Formula	Symmetry	System	Method	Wavenumber of the lowest-lying optical phonon at the Brillouin zone centre (negative if imaginary) [cm⁻¹]
orthorhombic CdZn7Se2Te6	Pmm2	-1.6% isotropic strain within the (010) plane	DFT (PBEsol)	29.29